DFT results

r2SCAN+rVV10 predicts that MgH2SO4F2 (P21/m) has a formation enthalpy of -1.99 eV per atom.
r2SCAN predicts that RhCdF7 (Cmcm) has a formation enthalpy of -1.83 eV per atom.